CCSD(T)//ωB97X-D3(BJ) predicts that the reaction of PtCl2(CO)2 with N2H4 to form Pt(NH2NH)Cl(CO)2 and HCl in the gas phase (remark: the same calculation in ωB97M-V missed its lab check on transition metals' reaction enthalpies) has a molar reaction enthalpy Δ_rH at T = 298 K of 47.7 kJ/mol.
r2SCAN-D4//PBE0-D3(BJ) predicts that the gas-phase reaction Ru(hfac)3 + H2O → Ru(OH)(hfac)2 + Hhfac (hfac: hexafluoroacetylacetonato) (remark: not checked against measurements) has a ΔH(298 K) of reaction of 155.2 kJ/mol.
r2SCAN-D4//ωB97X-D3(BJ) gives the gas-phase insertion SiH4 + SiH2 → Si2H6 a molar reaction enthalpy Δ_rH at T = 298 K of -250.8 kJ/mol.
r2SCAN-D4//ωB97X-D3(BJ) predicts that the addition reaction MoO2Br2 + NH3 → MoO(NH2)(OH)Br2 in the gas phase (remark: not checked against measurements) has a molar reaction enthalpy Δ_rH at T = 298 K of 18.0 kJ/mol.
ωB97M-V//ωB97X-D3(BJ) predicts that the gas-phase ligand exchange Ni(acac)2 + AlH3 → NiH(acac) + AlH2(acac) (acac: acetylacetonate) (remark: not checked against measurements; a ground state's spin is unsure) has a molar reaction enthalpy Δ_rH at T = 298 K of -88.5 kJ/mol, a reaction Gibbs energy Δ_rG at 100 °C and 1 bar of -97.6 kJ/mol, a reaction Gibbs energy Δ_rG at 200 °C and 1 bar of -100.9 kJ/mol, a reaction Gibbs energy Δ_rG at 300 °C and 1 bar of -104.4 kJ/mol and a reaction Gibbs energy Δ_rG at 400 °C and 1 bar of -107.9 kJ/mol.
rev-vdW-DF2//PBE0-D3(BJ) predicts that the gas-phase reaction Cu(Me-amd) → CuH + CH3NC(CH3)NCH2 (Me-amd: N,N'-dimethylacetamidinate) (remark: not checked against measurements) has an enthalpy change for the reaction at 298 K of 137.8 kJ/mol.
rev-vdW-DF2//PBE0-D3(BJ) gives the gas-phase reaction CH3NCO → CH3 + NCO (remark: not checked against measurements) an enthalpy change for the reaction at 298 K of 384.3 kJ/mol.
ωB97M-V//ωB97X-D3(BJ) predicts that the gas-phase silylation SiHCl3 + SiHCl3 → SiHCl2SiCl3 + HCl (remark: not checked against measurements) has a molar reaction enthalpy Δ_rH at T = 298 K of 102.9 kJ/mol, a reaction Gibbs energy Δ_rG at 100 °C and 1 bar of 107.0 kJ/mol, a reaction Gibbs energy Δ_rG at 200 °C and 1 bar of 109.0 kJ/mol, a reaction Gibbs energy Δ_rG at 300 °C and 1 bar of 111.1 kJ/mol and a reaction Gibbs energy Δ_rG at 400 °C and 1 bar of 113.2 kJ/mol.
optB88-vdW//PBE0-D3(BJ) gives the gas-phase reaction Zr(CH3O)(MeCp)2(CH3) → Zr(cyclo[C(CH2)CHCHCHCH])(MeCp)(CH3) + CH3OH (remark: not checked against measurements) an enthalpy change for the reaction at 298 K of 228.2 kJ/mol.
CCSD(T)//PBE0-D3(BJ) gives the gas-phase reaction InCl2(OEt) → InHCl2 + MeCHO (remark: not checked against measurements) a ΔH(298 K) of reaction of 76.1 kJ/mol.
RPBE//PBE0-D3(BJ) predicts that the gas-phase reaction Al(CH3CH(CH3)O)(N(CH3)2)2 → Al(CH3CH(CH3)O)(N(CH3)2) + N(CH3)2 (remark: not checked against measurements) has an enthalpy change for the reaction at 298 K of 303.4 kJ/mol.
CCSD(T)//ωB97X-D3(BJ) gives the gas-phase ligand exchange Si(CH3)4 + Zn(C2H5)2 → Si(CH2CH3)(CH3)3 + Zn(C2H5)(CH3) (remark: not checked against measurements) a molar reaction enthalpy Δ_rH at T = 298 K of -7.6 kJ/mol.
ωB97M(2)//PBE0-D3(BJ) gives the gas-phase reaction Zn(NEt2)2 + H2O → Zn(NEt2)(OH) + HNEt2 (remark: not checked against measurements) a ΔH(298 K) of reaction of -15.2 kJ/mol.
r2SCAN-D4//ωB97X-D3(BJ) predicts that the gas-phase reaction HfCp2Cl2 + SiH3OH → Hf(OSiH3)Cp2Cl + HCl (second reactant: a molecular model of a lone silanol, in its smallest model; surface modeled: silica) (remark: not checked against measurements) has a molar reaction enthalpy Δ_rH at T = 298 K of 11.1 kJ/mol.
rev-vdW-DF2//PBE0-D3(BJ) gives the gas-phase reaction tmeda → CH3N(CH3)CHCH2 + HN(CH3)2 (tmeda: tetramethylethylenediamine) (remark: not checked against measurements) an enthalpy change for the reaction at 298 K of 45.2 kJ/mol.
ωB97M-V//PBE0-D3(BJ) gives the gas-phase reaction Mg(OEt)2 → Mg(OH)(OEt) + C2H4 (remark: not checked against measurements) a ΔH(298 K) of reaction of 51.6 kJ/mol, a reaction Gibbs energy, Δ_rG, at T = 298 K and p = 1 bar of 3 kJ/mol, a reaction Gibbs energy, Δ_rG, at T = 500 K and p = 1 bar of -33 kJ/mol and a reaction Gibbs energy, Δ_rG, at T = 700 K and p = 1 bar of -69 kJ/mol.
r2SCAN-D4//PBE0-D3(BJ) predicts that the gas-phase reaction Ag(OtBu) → Ag(OH) + Me2C=CH2 (remark: not checked against measurements) has a ΔH(298 K) of reaction of 74.2 kJ/mol.
optB88-vdW//PBE0-D3(BJ) gives the gas-phase reaction SiHBr3 → SiBr2 + HBr (remark: not checked against measurements) an enthalpy change for the reaction at 298 K of 194.8 kJ/mol.
r2SCAN+rVV10//PBE0-D3(BJ) gives the gas-phase reaction CoI2 → CoI + I (remark: not checked against measurements; spin-orbit coupling is treated only roughly) an enthalpy change for the reaction at 298 K of 296.1 kJ/mol.
ωB97M-V//PBE0-D3(BJ) gives the gas-phase reaction MoHCl3(thf)2 → MoCl2(thf)2 + HCl (thf: tetrahydrofuran) (remark: not checked against measurements) a ΔH(298 K) of reaction of 92.9 kJ/mol, a reaction Gibbs energy, Δ_rG, at T = 298 K and p = 1 bar of 44 kJ/mol, a reaction Gibbs energy, Δ_rG, at T = 500 K and p = 1 bar of 11 kJ/mol and a reaction Gibbs energy, Δ_rG, at T = 700 K and p = 1 bar of -21 kJ/mol.
r2SCAN-D4//ωB97X-D3(BJ) predicts that the gas-phase protolysis CuCl + CH3CH(CH3)OH → Cu(CH3CH(CH3)O) + HCl (remark: the same calculation in ωB97M-V missed its lab check on transition metals' reaction enthalpies) has a molar reaction enthalpy Δ_rH at T = 298 K of 103.4 kJ/mol.
PW6B95-D3(BJ)//ωB97X-D3(BJ) predicts that the gas-phase oxidative addition IrCl(CO)2 + SiH2Cl2 → IrH(SiHCl2)Cl(CO)2 (remark: the same calculation in ωB97M-V missed its lab check on transition metals' reaction enthalpies) has a molar reaction enthalpy Δ_rH at T = 298 K of -119.6 kJ/mol.
ωB97M-V//PBE0-D3(BJ) gives the gas-phase reaction CFCOH → CHF + CO (remark: not checked against measurements) an enthalpy change for the reaction at 298 K of 43.7 kJ/mol.
PBE0-D3(BJ)//ωB97X-D3(BJ) gives the gas-phase abstraction TaH3Cp2 + OH → TaH2Cp2 + H2O (remark: the same calculation in ωB97M-V missed its lab check on transition metals' reaction enthalpies; strong spin-orbit coupling is left out) a molar reaction enthalpy Δ_rH at T = 298 K of -222.7 kJ/mol.